{"formula": "Ca5FeSi6O18", "sg": "P-1", "xc": "r2SCAN+U", "bulk modulus divided by modulus of rigidity": 2.05, "longitudinal sound velocity vL [km s⁻¹]": 7.53, "shear wave velocity [km s⁻¹]": 4.09, "average speed of sound [km s⁻¹]": 4.57, "Debye temperature TD [K]": 581, "κL,min [W m-1 K-1]": 1.6}
{"formula": "orthorhombic BiZn2IrO8 (bismuth zinc iridium oxide)", "sg": "Cmmm", "xc": "DFT (r2SCAN)", "bulk modulus [GPa]": 152}
{"formula": "orthorhombic Ba2MnGaTe5 (barium manganese gallium telluride)", "sg": "Cmc21", "xc": "r2SCAN+rVV10", "nearest-neighbour Ga–Te distance [Å]": 2.58, "nearest-neighbour Mn–Te distance [Å]": 2.72, "nearest-neighbour Ba–Te distance [Å]": 3.40}
{"formula": "orthorhombic intermetallic Sr3Mg2Zn9", "sg": "Immm", "xc": "DFT (r2SCAN)", "intraband plasma frequency [eV]": 3.61, "rms band velocity at the Fermi level [×10⁵ m/s]": 5.18, "figure of merit ρ0λ [×10⁻¹⁶ Ω m²]": 21.8, "minimum plasma frequency [eV]": 3.35, "maximum plasma energy ħω_p [eV]": 4.07, "resistivity × MFP along the best axis [×10⁻¹⁶ Ω m²]": 17.1}
{"formula": "WO2F", "sg": "Pc", "xc": "r2SCAN+U", "elastic stiffness constant C44 [GPa]": 44.4, "elastic stiffness constant C55 [GPa]": 42.9, "elastic stiffness constant C66 [GPa]": 164, "elastic stiffness constant C15 [GPa]": 0.8, "elastic stiffness constant C25 [GPa]": 0.6, "elastic stiffness constant C35 [GPa]": 6.9}
{"formula": "Ti3Cr2Si3", "sg": "P63/mcm", "xc": "DFT (r2SCAN)", "remark": "metallic, and in good metals electrons carry most of the heat", "bulk modulus divided by modulus of rigidity": 1.46, "longitudinal sound velocity vL [km s⁻¹]": 7.48, "shear wave velocity [km s⁻¹]": 4.48, "average speed of sound [km s⁻¹]": 4.95, "Debye temperature TD [K]": 617, "κL,min [W m-1 K-1]": 1.6}
{"formula": "rhombohedral Sc8As3NS3", "sg": "R-3m", "xc": "DFT (r2SCAN)", "ε2^inter(0.5 eV)": 40, "ε2^inter(0.75 eV)": 15, "ε2^inter(1 eV)": 16, "ε2^inter(1.25 eV)": 12, "ε2^inter(1.5 eV)": 8.4, "ε2^inter(2 eV)": 6.8}
{"formula": "Na3Ag3MnCl8", "sg": "R-3m", "xc": "r2SCAN+U", "ab-plane effective electron mass [m_0]": 0.39, "effective mass of electrons along the crystallographic c axis [m_0]": 0.44}
{"formula": "hexagonal intermetallic Sc2MnGa3", "sg": "P63/mmc", "xc": "DFT (r2SCAN)", "magnetic moment at the Sc site [Bohr magnetons]": -0.45, "magnetic moment at the Mn site [Bohr magnetons]": 3.47}
{"formula": "orthorhombic intermetallic SrMg4Ga", "sg": "Cmcm", "xc": "DFT (r2SCAN)", "R(450 nm) [%]": 71, "R(550 nm) [%]": 69, "R(633 nm) [%]": 64, "R(650 nm) [%]": 63}
{"formula": "orthorhombic MgHf2N3 (magnesium hafnium nitride)", "sg": "Pnma", "xc": "DFT (r2SCAN)", "daylight transmission at 10 nm thickness [%]": 83, "hyperbolic bandwidth [eV]": 0.00, "mean imaginary part of the interband dielectric function from 800 to 2500 nm": 7.5}
{"formula": "monoclinic Sr2SnSe2S2", "sg": "P21/m", "xc": "hybrid DFT (HSE06)", "computed smallest valence-to-conduction band separation at the same k-point [eV]": 2.36, "computed fundamental gap including spin–orbit effects [eV]": 2.34, "computed smallest same-k valence-to-conduction gap with SOC [eV]": 2.34}
{"formula": "tetragonal intermetallic Zr4InGa", "sg": "P4/mcc", "xc": "DFT (r2SCAN)", "4s orbital population per Ga atom (occupied states)": 1.1, "occupied Ga 4s band center relative to the Fermi level [eV]": -6.31, "4p orbital population per Ga atom (occupied states)": 2.5, "occupied Ga 4p band center relative to the Fermi level [eV]": -1.95}
{"formula": "LaCe2Rh2Pd2Si4", "sg": "Immm", "xc": "DFT (r2SCAN)", "3p orbital population per Si atom (occupied states)": 2.8, "occupied Si 3p band center relative to the Fermi level [eV]": -3.05}
{"formula": "monoclinic Ag2HfAs2O6", "sg": "C2/m", "xc": "DFT (r2SCAN)", "electron effective mass mn* (density of states) [m_0]": 0.56, "conduction band effective density of states Nc at 300 K [cm⁻³]": 1e+19, "energy offset of the second conduction band from the first [eV]": 1.68, "effective mass of a hole (m*h) [m_0]": 1.1, "valence-band density-of-states effective mass [m_0]": 1.1, "effective DOS Nv (T = 300 K) [cm⁻³]": 2.9e+19}
{"formula": "tetragonal V2Pd9Sb (vanadium palladium antimonide)", "sg": "P4/mmm", "xc": "DFT (r2SCAN)", "V-site μ_spin magnitude (incl. SOC) [Bohr magnetons]": 1.85}
{"formula": "tetragonal intermetallic Ce2IrIn8", "sg": "P4/mmm", "xc": "DFT (r2SCAN)", "Ce-site μ_spin magnitude (incl. SOC) [Bohr magnetons]": 0.94}
{"formula": "NiAl", "sg": "R-3", "xc": "DFT (r2SCAN)", "real part of the dielectric function at 633 nm": 1.7, "dielectric loss factor ε″ at 633 nm wavelength": 16}
{"formula": "SrMo(BO3)2", "sg": "R-3", "xc": "r2SCAN+U", "mean Bader basin volume V_Bader of Sr [Å3]": 16.8, "mean Bader basin volume V_Bader of Mo [Å3]": 10.5, "mean Bader basin volume V_Bader of B [Å3]": 1.6, "mean Bader basin volume V_Bader of O [Å3]": 14.5}
{"formula": "monoclinic Mn2Cr3O12 (manganese chromium oxide)", "sg": "P21/c", "xc": "r2SCAN+U", "out-of-plane (⊥ ab) electron effective mass m* [m_0]": 12}
{"formula": "orthorhombic Ba4Te3Se", "sg": "Pmmm", "xc": "hybrid DFT (HSE06)", "computed smallest valence-to-conduction band separation at the same k-point [eV]": 2.33, "computed fundamental gap including spin–orbit effects [eV]": 2.07, "computed smallest same-k valence-to-conduction gap with SOC [eV]": 2.07}
{"formula": "trigonal intermetallic Mg2Rh3Sn", "sg": "P-3m1", "xc": "DFT (r2SCAN)", "volume [Å^3/atom]": 15.2}
{"formula": "tetragonal intermetallic ScRhAuZn", "sg": "I-4m2", "xc": "DFT (r2SCAN)", "ρλ along the worst axis [×10⁻¹⁶ Ω m²]": 30.1}
{"formula": "trigonal Ba2FeIrO6 (barium iron iridium oxide)", "sg": "P-3m1", "xc": "r2SCAN+U", "elastic stiffness constant C11 [GPa]": 244, "elastic stiffness constant C12 [GPa]": 91.4, "elastic stiffness constant C13 [GPa]": 88.7, "elastic stiffness constant C33 [GPa]": 260, "elastic stiffness constant C44 [GPa]": 60.4, "elastic stiffness constant C14 [GPa]": -6.0}